Computed values

According to the study of a defect in DD-RSH-CAM (with r2SCAN+rVV10's lattice and size correction), H in an interstitial position (H(i)) in BiBr2F [Immm] has a DD-RSH-CAM acceptor transition level of the defect relative to the valence band maximum of 3.08 eV, a depth of the deepest CTL from the closest band edge (DD-RSH-CAM functional) of 1.21 eV, an EC − ED of interstitial hydrogen (DD-RSH-CAM) of 1.21 eV and a DD-RSH-CAM defect formation energy of the +1 hydrogen interstitial at the valence band edge (relative to gaseous H2) of -1.57 eV.